First-principles data

Formula  Symmetry  Functional  Result
Hf2TaMn3  P63/mmc, hexagonal  DFT (r2SCAN)  elongation of the equilibrium shape 1.11; flatness of the equilibrium shape 1; share of the equilibrium shape on its main form of face 35 %; mean surface energy of the equilibrium shape 2.215 J/m²; formation energy of a 5 nm particle 0.153 eV per atom; sphericity of the equilibrium shape 0.97
GdGaO3  Pnma, orthorhombic  r2SCAN+rVV10  shear modulus 92 GPa; Young's modulus 241 GPa